Simulation summary

Compound  Symmetry  Case  Method  Remark  Result
hexagonal LuCsTe2  P63/mmc, no. 194  (11-20) slab, 11.0 Å thin film  PBEsol  -  E_vac − E_CBM 2.72 eV
orthorhombic copper germanium sulfide  Imm2, no. 44  Na_{Cu}, x_Na = 10%  r2SCAN  -  density of electronic states g(E) within roughly 0.4 eV on either side of the Fermi level 0.113 states/eV per atom
monoclinic NiPtSb4  P2/m, no. 10  -  PBEsol  -  frequency of the lowest Γ-point optical mode (negative values denote imaginary frequencies) 82.05 cm⁻¹
tetragonal Zn4Cu2Mg  I4/mmm, no. 139  -  PBEsol  -  cell volume per atom 14.0 A^3/atom
tetragonal IrNbTa2  P42/mmc, no. 131  V_{Ir}^{×}, simulation box of 32 atoms  OFR2  -  density of electronic states g(E) within roughly 0.4 eV on either side of the Fermi level 0.737 states/eV per atom
tetragonal Al3AgMn2  P4/mmm, no. 123  (101) slab, 10.7 Å thin film  HSE06  doubtful: it includes the strain energy of another functional's geometry  surface formation energy 1.12 J m⁻²
Sc2GeTe  P63/mmc  -  PBEsol  -  density of electronic states g(E) within roughly 0.2 eV on either side of the Fermi level 0.236 states/eV per atom
vanadium tetraphosphide  -  thin film exposing the (001) face, ≈8 Å thick, P → As substitution at the outermost P sites  PBEsol+DMFT  -  max. long-lived d moment (PM state) 0.852 μB; largest equal-time local magnetic moment of any d shell 2.035 μB; mass enhancement factor 1.829
monoclinic VBa2S4  P21/m, no. 11  Nb_{V}, on 1 of 4 sublattice sites  optB88-vdW  doubtful: it includes the strain energy of another functional's geometry  ΔE_sub 0.08 eV
orthorhombic AuPdPtMg  Pmmm, no. 47  Pd_{Pt}^{×}, simulation box of 32 atoms  r2SCAN+SOC  -  density of electronic states g(E) within roughly 0.4 eV on either side of the Fermi level 0.550 states/eV per atom
Zr3Ti3Ta2N2  Fmmm  -  PBEsol  -  calculated electronic band gap 0.00 eV
InAl9Sb10  P1  neutral Al vacancy (site 9 of 9), 40-atom cell, from the pure elements  HSE06  doubtful: it includes the strain energy of another functional's geometry  defect formation enthalpy ΔHf 3.30 eV